Calculated properties

r2SCAN+D3(BJ) gives Hf2TiS2Se4 (C2/m) a cell volume per atom of 23.2 Å^3/atom. r²SCAN gives the (100) surface of Cr3Rh4 (I4/mmm) (6.6 Å film) (remark: doubtful: the cells may be in different spin or electronic states, so their differences needn't come from the stated change) a surface energy γ of 2.05 J/m2. HSE06 predicts that Ca2PtAs2(001) surface (C2/m) (9.6 Å film) has a DOS within ~0.2 eV of EF of 0.386 states/eV per atom. HSE06 gives Cs2AgRhF6 (Fm-3m) a heat of formation of -2.20 eV atom⁻¹. optB86b-vdW predicts that TiCoSi4(11-20) surface (R-3m) (3.6 Å film) has a workfunction of 4.69 eV. HSE06 gives EuMo6Se8 (R-3) a maximum local spin moment of 6.902 μB. r²SCAN predicts that Ti2Nb5Mo(100) surface (I4/mmm) (9.1 Å film) has a surface energy γ of 2.15 J/m2. r2SCAN+D4 predicts that a neutral Sb vacancy (next to 1 Al, 1 Ga and 2 In) in In3GaAl2Sb6 (P2) (24-atom cell, from the pure elements) has an E_f of 2.77 eV.